Simulation summary

compound & case & method & remark & transition level above valence band of amorphous InGaZnO4 (+6/+4) [eV] \\
\hline
C-on-O substitutional defect near the amorphous Al2O3/amorphous InGaZnO4 heterointerface & depth in a-InGaZnO4 = 3.5 Å, relative to interface 2 & r2SCAN & one site in one model; one charge is only metastable; the glass itself may hold the carrier; a nearby site is lower; a lower state of another sort isn't counted; includes a wider rearrangement of the stack; an unsure charge correction; the same calculation in HSE06 missed its lab check & 1.65 \\